Ge segregated at the Σ5 (210)[001] symmetric tilt grain boundary in fcc Cu, substituting for Cu 1.7 Å from the boundary plane, one solute atom per 0.86 nm²; r2SCAN (remark: this method missed its lab check); ΔE_seg (bulk Cu substitutional reference, negative = exothermic segregation): -0.14 eV